DFT results

Zr5Sn3B [P63/mcm, No. 193]; r2SCAN; unscreened Drude plasma frequency ħω_p: 2.71 eV; minimum unscreened ħω_p over polarizations: 1.90 eV; lowest plasmon excitation energy: 17.04 eV; solar absorptivity of the opaque material: 49 %; daylight transmission at 10 nm thickness: 21 %; width of the hyperbolic frequency range: 0.00 eV
ScRuPdAl [Pmmm, No. 47]; r2SCAN; unscreened Drude plasma frequency ħω_p: 2.96 eV; minimum unscreened ħω_p over polarizations: 2.77 eV; lowest plasmon excitation energy: 15.56 eV; solar absorptivity of the opaque material: 45 %; daylight transmission at 10 nm thickness: 24 %; width of the hyperbolic frequency range: 0.00 eV
ScMg2Cu9 [R-3m, No. 166]; r2SCAN; unscreened Drude plasma frequency ħω_p: 5.47 eV; minimum unscreened ħω_p over polarizations: 4.59 eV; lowest plasmon excitation energy: 10.46 eV; plasmonic figure of merit −ε′/ε″ at 633 nm: 1.0; solar absorptivity of the opaque material: 23 %; daylight transmission at 10 nm thickness: 33 %
double hexagonal close-packed cerium; r2SCAN; unscreened Drude plasma frequency ħω_p: 4.21 eV; lowest plasmon excitation energy: 10.98 eV; plasmonic figure of merit −ε′/ε″ at 633 nm: 0.23; solar absorptivity of the opaque material: 25 %; daylight transmission at 10 nm thickness: 9 %; width of the hyperbolic frequency range: 0.00 eV
Hf6PtBi2 [P-62m]; r2SCAN; unscreened Drude plasma frequency ħω_p: 3.40 eV; minimum unscreened ħω_p over polarizations: 1.56 eV; lowest plasmon excitation energy: 17.71 eV; plasmonic figure of merit −ε′/ε″ at 633 nm: 0.01; solar absorptivity of the opaque material: 44 %; daylight transmission at 10 nm thickness: 23 %
YHgPb2 [P4/mmm, No. 123]; r2SCAN; unscreened Drude plasma frequency ħω_p: 6.93 eV; minimum unscreened ħω_p over polarizations: 6.38 eV; lowest plasmon excitation energy: 12.45 eV; plasmonic figure of merit −ε′/ε″ at 633 nm: 0.71; solar absorptivity of the opaque material: 26 %; daylight transmission at 10 nm thickness: 22 %
LaRh2Ga [R-3m, No. 166]; r2SCAN; unscreened Drude plasma frequency ħω_p: 4.03 eV; minimum unscreened ħω_p over polarizations: 3.73 eV; lowest plasmon excitation energy: 11.82 eV; solar absorptivity of the opaque material: 41 %; daylight transmission at 10 nm thickness: 19 %; width of the hyperbolic frequency range: 0.00 eV
Mg2ZrPd [Cmcm]; r2SCAN; unscreened Drude plasma frequency ħω_p: 3.17 eV; minimum unscreened ħω_p over polarizations: 2.73 eV; lowest plasmon excitation energy: 12.98 eV; plasmonic figure of merit −ε′/ε″ at 633 nm: 0.50; solar absorptivity of the opaque material: 38 %; daylight transmission at 10 nm thickness: 28 %
ScTa5C4 [C2/m, No. 12]; r2SCAN; unscreened Drude plasma frequency ħω_p: 3.24 eV; minimum unscreened ħω_p over polarizations: 2.65 eV; lowest plasmon excitation energy: 22.04 eV; solar absorptivity of the opaque material: 47 %; daylight transmission at 10 nm thickness: 24 %; width of the hyperbolic frequency range: 0.00 eV
PdTl2 [I4/mcm]; r2SCAN; unscreened Drude plasma frequency ħω_p: 5.13 eV; minimum unscreened ħω_p over polarizations: 4.41 eV; lowest plasmon excitation energy: 11.10 eV; plasmonic figure of merit −ε′/ε″ at 633 nm: 1.0; solar absorptivity of the opaque material: 29 %; daylight transmission at 10 nm thickness: 27 %
MgCu2-type SmRu2; r2SCAN; unscreened Drude plasma frequency ħω_p: 3.94 eV; lowest plasmon excitation energy: 10.38 eV; plasmonic figure of merit −ε′/ε″ at 633 nm: 0.56; solar absorptivity of the opaque material: 31 %; daylight transmission at 10 nm thickness: 14 %; average interband contribution to Im(ε) in the 800–2500 nm range: 65
PtB (platinum monoboride) [P-1, No. 2]; r2SCAN; unscreened Drude plasma frequency ħω_p: 5.48 eV; minimum unscreened ħω_p over polarizations: 4.37 eV; lowest plasmon excitation energy: 23.47 eV; threshold photon energy ħω_ib for interband absorption: 0.43 eV; solar absorptivity of the opaque material: 51 %; daylight transmission at 10 nm thickness: 26 %